Within r2SCAN, the tetragonal Ti6GeSi (120) surface [P-4, #81] is found to have a surface energy σ of 2.0 J m-2.
Within r2SCAN+rVV10, the tetragonal CdTl2GeTe4 (110) surface [I-42m, #121] (remark: may be polar) is found to have a surface energy σ of 0.5 J m-2.
Within PBEsol, the (111) surface of TlNbO3 [Fd-3m] (remark: may be polar) is found to have a surface energy σ of 0.8 J m-2.
the rhombohedral WZr15O9N16 (40-41) surface [R3, #146] was studied in r2SCAN, where its surface energy σ equals 1.3 J m-2.
Within r2SCAN, the trigonal Pd3IrSb4 (10-13) surface [P-3m1, #164] is found to have a surface energy σ of 0.8 J m-2.
Within r2SCAN, the VFeO4-II (011) surface is found to have a surface energy σ of 0.5 J m-2.
the orthorhombic Y2PbO5 (201) surface [Pnma, #62] was studied in r2SCAN, where its surface energy σ equals 0.8 J m-2.
the triclinic V3SnPb2CaTlO12 (011) surface [P-1, #2] was studied in r2SCAN, where its surface energy σ equals 0.3 J m-2.
Within r2SCAN, the rhombohedral NiCo (01-18) surface [R-3m, #166] is found to have a surface energy σ of 2.4 J m-2.
the B2 NiSi (100) surface (no spin) was studied in r2SCAN, where its surface energy σ equals 0.4 J m-2.
the rhombohedral Cu2Ge2Te3 (0001) surface [R-3m, #166] was studied in r2SCAN, where its surface energy σ equals 0.1 J m-2.
Within r2SCAN, the cubic Al3WSc2 (211) surface [P4_332, #212] is found to have a surface energy σ of 1.7 J m-2.